Calculated properties

Calculations on monoclinic Pb2ZrHfO6 (Cm) with DFT (PBE) (remark: doubtful) yield a minimum nearest-neighbour distance for Pb of 2.455 Å.